{"compound": "Mo₄TiV₃", "space_group": "#123", "method": "r²SCAN", "nearest neighbours (V–Mo) [Å]": 2.65, "nearest neighbours (Ti–Mo) [Å]": 2.68}
{"compound": "Ba2YPuO6", "space_group": "I4/m", "method": "r2SCAN+U", "nearest neighbours (Pu–O) [Å]": 2.14, "nearest neighbours (Y–O) [Å]": 2.24, "nearest neighbours (Ba–O) [Å]": 2.79}
{"compound": "AuRhSnS3", "space_group": "Cmcm", "method": "r²SCAN", "nearest neighbours (Rh–S) [Å]": 2.37, "nearest neighbours (Au–S) [Å]": 2.44, "nearest neighbours (Sn–S) [Å]": 2.59}
{"compound": "Cr₂F₁₀Xe", "space_group": "#2", "method": "r2SCAN+U+rVV10", "nearest neighbours (Cr–F) [Å]": 1.70, "nearest neighbours (Xe–F) [Å]": 1.92}